First-principles data

1. monoclinic Ag2HgSiS2Se2 [C2, No. 5], Sb-on-Se substitution, on 1 of 8 sublattice sites: PBEsol substitution energy 1.27 eV
2. Ta2VO6 [P42/mnm], (100) surface, 9.5 Å film: MGGAC (remark: not the ground state) largest spin moment on one atom 2.546 μB
3. Sc6As2Se3S [C2]: PBEsol bulk modulus 93 GPa
4. monoclinic Y2O3, Sr-on-Y substitution (site 2 of 3), on 1 of 12 sublattice sites: r²SCAN substitution energy 4.72 eV
5. cubic MgNbIrNi [F-43m, No. 216], Ru-on-Ir substitution, on 1 of 8 sublattice sites: HSE06 density of states within about 0.4 eV of the Fermi level 0.624 states/eV per atom
6. tetragonal CuSnSb2 [I-42d, No. 122], (110) surface, t_film = 10.9 Å: r²SCAN+SOC surface energy 0.56 J/m²
7. tetragonal CaAg2SnS4 [I-42m, No. 121], N-on-S substitution, on 1 of 16 sublattice sites: HSE06 (remark: doubtful: it relaxed to a cell whose proportions differ from the given one's by over 8%) calculated widest gap near the Fermi level 1.200 eV, calculated gap between filled and empty levels 1.200 eV, net spin moment of the cell 1 μB, largest spin moment on one atom 0.613 μB
8. tetragonal ScGeSe [P4/nmm, No. 129]: HSE06 bulk modulus 86 GPa